Within DFT-PBE, the Si(O)–O–Si dimer capped with Cl (left) and CH3 (right) at a strain of +1% is found to have a strain and crowding energy of 0.70 eV per dimer and an ionisation energy of 4.91 eV.
Cu: the Cu(100) surface with 1 Cu, 1 O and 1 H added, structure 47287d was studied in PBEsol, where its energy from the start equals -0.15 eV.
Within DFT-r2SCAN, Nd3CuAl5 (space group P-62m) is found to have a volume of 23 Å³/atom.
Si: the Si(001) surface with 2 P and 2 H added, structure ed307d was studied in PBEsol, where its energy from the start equals 0.91 eV.
Interstitial H (H_i) in YNiAl (space group P-62m) was studied in DFT-r2SCAN, where its binding energy of one added H atom equals 0.69 eV, its volume that one added H atom takes up equals 3.2 Å³ and its change of the cell's net moment with one H atom added equals 0.00 μB.
Within DFT-r2SCAN, a (01-11) slab of Ni2Ga3 (space group P-3m1) (nonmagnetic calculation) is found to have a work function of 4.5 eV.
BaIr4B4 (space group P42/n) was studied in DFT-PBE, where its calculated band gap equals 0.0 eV.
hexagonal YGaO3 (space group P63cm) was studied in DFT-r2SCAN, where its volume equals 12 Å³/atom.
Ba3MgS3Cl2 (space group P63/mcm) was studied in r²SCAN+rVV10, where its volume equals 25 Å³/atom.
LaCI (space group C2/m) was studied in r²SCAN+rVV10, where its net moment equals 0.0 μB/atom.
Within DFT-r2SCAN, interstitial H (H_i) in ThCr2Si2-type SmIr2Si2 (remark: 4f moments left out) is found to have a binding energy of one added H atom of -0.63 eV, a volume that one added H atom takes up of 1.9 Å³ and a change of the cell's net moment with one H atom added of 0.00 μB.
Within HSE06+D3, BiMoO4Cl (space group C2/m) is found to have an energy of formation of -1.6 eV/atom.